Calculated properties

| Formula | System | Functional | Remark | Result |
|---|---|---|---|---|
| amorphous 1:4:1 indium-gallium-zinc oxide | O atom (neighbours Ga at 1.82 Å (which has 4 O), Ga at 1.85 Å (4 O), Ga at 1.97 Å (6 O)), melt-quench model no. 8, without defects, 1 eV smearing, energy calibration from the experimental ZnO peak position | r²SCAN with half a core hole | such values missed their lab check; a learned potential made the glass | X-ray absorption onset E_onset at the O K edge (0.25 Mb criterion) 533.05 eV; O K-edge XAS centroid (528–548 eV) 539.34 eV; E_peak (O K-edge XAS, peak 1 of 4) 535.1 eV; hν at the 2nd of 4 O K-edge absorption maxima 538.0 eV; O K-edge absorption peak energy (3rd of 4 peaks) 540.3 eV; O K-edge XAS peak position (4th of 4 peaks) 541.8 eV |
| amorphous InGaZnO4 of low density (4.75 g/cm³) | O atom (of those within 4 Å) whose 1s level changes most at an O vacancy (charge 0) | r²SCAN with half a core hole | such values missed their lab check; a learned potential made the glass; some sites aren't minima in HSE06; some sites include a lasting rearrangement of the glass | O K-edge onset (σ = 0.25 Mb, 1 eV broadening, calibrated to expt. ZnO peak, avg. of 32 sites) 531.30 eV; minimum O K-edge absorption onset over 32 sites (cross-section threshold 0.25 Mb, 1 eV broadening, calibrated to the measured ZnO peak) 530.16 eV; maximum O K-edge absorption onset over 32 sites (cross-section threshold 0.25 Mb, 1 eV broadening, calibrated to the measured ZnO peak) 532.73 eV; O K-edge onset std. dev. (1σ, 32 sites) 0.55 eV; average O K-edge XAS onset for the 5 atoms with 2 In and 1 Ga nearest neighbors (σ_abs = 0.25 Mb, 1 eV broadening, calibrated against the measured peak of ZnO) 531.50 eV; average O K-edge XAS onset for the 5 atoms with 2 In and 1 Zn nearest neighbors (σ_abs = 0.25 Mb, 1 eV broadening, calibrated against the measured peak of ZnO) 530.75 eV |
| In-Ga-O in the amorphous phase (In:Ga at. ratio 1:5) | O atom (neighbours Ga at 1.83 Å (which has 4 O), Ga at 1.84 Å (4 O), In at 2.19 Å (6 O)), melt-quench model no. 6, without defects, 1 eV smearing, energy calibration from the experimental ZnO peak position | r²SCAN with half a core hole | such values missed their lab check; a learned potential made the glass | X-ray absorption onset E_onset at the O K edge (0.25 Mb criterion) 532.71 eV; O K-edge XAS centroid (528–548 eV) 539.06 eV; E_peak (O K-edge XAS, peak 1 of 2) 537.7 eV; hν at the 2nd of 2 O K-edge absorption maxima 545.1 eV |
| amorphous Ga-Zn oxide (Ga:Zn = 1:1) | O atom (neighbours Ga at 1.83 Å (which has 4 O), Zn at 1.89 Å (4 O), Ga at 1.90 Å (5 O)), defect-free, quenched sample 4, 1 eV broadening, energy scale calibrated to ZnO's measured peak | r²SCAN with a full core hole | such values missed their lab check; a learned potential made the glass | X-ray absorption onset E_onset at the O K edge (0.25 Mb criterion) 532.43 eV; O K-edge XAS centroid (528–548 eV) 539.03 eV; E_peak (O K-edge XAS, peak 1 of 5) 534.1 eV; hν at the 2nd of 5 O K-edge absorption maxima 536.6 eV; O K-edge absorption peak energy (3rd of 5 peaks) 538.2 eV; O K-edge XAS peak position (4th of 5 peaks) 540.6 eV |